Formula & Theory & Remark & n-type barrier height [eV] & p-type barrier height [eV] \\
\hline
IrGe/ZnS (110) stack & r2SCAN with HSE06 band edges & this method failed a lab check: a barrier's change between two contacts on one III–V crystal; this method failed a lab check: a barrier's change between two nitrides or other such compounds on Si or Ge & 1.73 & 1.62 \\